Calculated properties

Within HSE06 on r2SCAN geometries, a Ga atom (neighbours O at 1.83, 1.83 and 1.85 Å; nearest metal Zn at 3.03 Å; 1.85 Å from the defect) with the most spin in its sphere at an O vacancy (charge +1; the missing O was bonded to 1 In, 1 Ga and 1 Zn; nearest metals Ga at 1.9 Å, Zn at 2.3 Å, In at 2.5 Å, Zn at 3.2 Å and In at 3.4 Å) in amorphous InGaZnO4 (remark: a learned potential made the glass; it may ionize in a larger cell; this form is never the stable one in HSE06) is found to have a net s spin on the atom (in its PAW sphere) of 0.100 electrons, a net p spin on the atom (in its PAW sphere) of 0.098 electrons and a net d spin on the atom (in its PAW sphere) of 0.008 electrons.